r2SCAN+rVV10 run on Si(111) bearing one H per top Si atom, following adsorption of 0.9 HF per nm², 1.15 nm² surface cell (remark: a rebuilt layer, which a real surface needn't reach; from a provisional projection) finished: bond-averaged F-Si ICOHP for added F atoms with Si coordination number 1 = -7.83 eV, avg. F-Si bond order from ICOBI, added F on 1 Si = 0.63
r2SCAN+rVV10 run on a rearranged form of amorphous SiO2 with free OH, after adsorbing 2.8 HF per nm², 1.45 nm² cell (remark: a rebuilt layer, which a real surface needn't reach; from a provisional projection; one patch of a glass that a learned potential made) finished: bond-averaged F-Si ICOHP for added F atoms with Si coordination number 1 = -9.01 eV, avg. F-Si bond order from ICOBI, added F on 1 Si = 0.67
r2SCAN+rVV10 run on β-Si₃N₄(0001) with 6.0 NH₂ per nm² and 6.0 NH per nm², after exchanging 6.0 NH₂ per nm² for F, 1.50 nm² surface cell (remark: from a provisional projection) finished: bond-averaged F-Si ICOHP for added F atoms with Si coordination number 1 = -8.79 eV, avg. F-Si bond order from ICOBI, added F on 1 Si = 0.65